{"compound": "beryllium zirconium sulfide Be₃ZrS₄", "space_group": "No. 156", "method": "r²SCAN", "rigidity modulus [GPa]": 63, "Young's modulus (Y) [GPa]": 158}
{"compound": "CaAg4SnTe4", "space_group": "P2/m", "method": "HSEsol", "magnetization M [μB per atom]": 0.0}
{"compound": "rubidium cadmium arsenide RbCdAs", "space_group": "No. 129", "method": "PBE", "formation energy [eV atom⁻¹]": -0.4}
{"compound": "HfMnRh2", "space_group": "P4/mmm", "method": "r²SCAN", "cell volume per atom [Å³ per atom]": 16}
{"compound": "copper magnesium sulfide Cu₂Mg₃S₄", "space_group": "No. 166", "method": "r²SCAN", "magnetization M [μB per atom]": 0.0}
{"compound": "TiCu intermetallic", "space_group": "No. 51", "method": "PBE", "magnetization M [μB per atom]": 0.4}
{"compound": "MnV3O6", "space_group": "P1", "system": "transition: Curie", "method": "r2SCAN+U fit to orders", "Curie temperature TC in the mean-field approximation (energy-mapping method) [K]": 255, "θCW (fit to energies of magnetic configurations) [K]": -62, "spin-wave bandwidth from exchange constants fitted to magnetic orderings [meV]": 140}
{"compound": "KNaPtAs2", "space_group": "P21/c", "method": "r²SCAN", "formation energy [eV atom⁻¹]": -0.6}
{"compound": "Ba₂Pt intermetallic", "space_group": "No. 58", "method": "PBE", "calculated density [g/cm³]": 5.92, "decomposition energy ΔEd (compound minus competing phases) [meV/atom]": -49, "crystal binding energy relative to isolated atoms [eV atom⁻¹]": 3.77, "DOS at EF [per eV per atom]": 0.37}
{"compound": "RuBi4I2", "space_group": "I4/m", "method": "HSE06", "calculated smallest valence-to-conduction band separation at the same k-point [eV]": 1.11}
{"compound": "ordered W₀.₈Mo₀.₂C", "space_group": "No. 187", "method": "r²SCAN", "magnetization M [μB per atom]": 0.0}
{"compound": "MoSBr", "space_group": "No. 216", "method": "PBE", "magnetization M [μB per atom]": 0.0}